{"compound": "Ti3SnO8", "space_group": "Immm", "system": "Ti vacancy, site 2a at 0 0 0", "method": "r2SCAN with HSE06 band edges", "remark": "further charges may be stable; By its imaginary polar vibration the perfect crystal would distort at 0 K, and these numbers are for the undistorted form", "unpaired electrons (charge +1)": 1, "unpaired electrons (charge -4)": 0.00}
{"compound": "yttrium copper oxide Y3CuO6", "space_group": "#2", "system": "Y_i", "method": "r2SCAN with HSE06 band edges", "remark": "further charges may be stable", "unpaired electrons (charge +3)": 0.00, "unpaired electrons (charge +2)": 1, "unpaired electrons (charge +1)": 0.00}
{"compound": "BaLaAgSe2S", "space_group": "#63", "system": "N_S", "method": "r2SCAN+rVV10 with HSE06 band edges", "unpaired electrons (charge 0)": 1, "unpaired electrons (charge -1)": 0.00}
{"compound": "Au2(SeO3)2(SeO4)", "space_group": "#36", "system": "F_O, at (0, 0.29, 0.81), Wyckoff 4a", "method": "r2SCAN+rVV10 with HSE06 band edges", "unpaired electrons (charge +1)": 0.00, "unpaired electrons (charge 0)": 1, "unpaired electrons (charge -1)": 0.00}